{"formula": "germanium monophosphide", "case": "Te substituting for P (site 1 of 3) in a sheet, substitution level 1/18", "xc": "DFT-LDA", "lattice constant a [Å]": 3.632, "lattice constant b [Å]": 20.97, "height between the outermost atoms [Å]": 4.916, "mean distance from the doped site to its 3 nearest neighbours [Å]": 2.647, "change in area per atom [%]": 1.509}
{"formula": "rhombohedral CoAg(11-20) slab", "sg": "R-3m", "case": "6.7-Å-thick slab", "xc": "DFT (PBEsol)", "surface energy [J/m²]": 1.39}